Within DFT-PBEsol, Sn2CGe in No. 115 (at 2 GPa) is found to have a volumetric change of -2.377 %.

CsCl-type CaTl in Pm-3m was studied in DFT-PBEsol, where its electronic density of states near the Fermi level (within about 0.2 eV) equals 0.489 states/eV per atom, its average electron speed at the Fermi level equals 9.080 10⁵ m/s, its intraband plasma frequency ω_p (isotropic average) equals 6.406 eV and its direction-averaged resistivity scaling figure of merit (ρ_0λ) equals 11.72 10⁻¹⁶ Ω m².

Within PBE+D3(BJ), Mo2SSe3 in No. 164 (-1.5% equibiaxial strain in (0001)) is found to have a hole eff. mass (directional harmonic avg.) of 1.132 m_0, a strain energy of 6.810 meV/atom and a mean in-plane normal stress in the tension-positive convention of -3.735 GPa.

Within MACE-MPA-0 (machine-learned potential), GeIn2S2Te2 in No. 119 is found to have an average volume per atom of 26.6 A^3/atom.